Calculated properties

GFN1-xTB (tight binding) run on B3NP2 [P3m1, #156], +0.75% [11-20] uniaxial strain finished: volume = 10.0 Å³/atom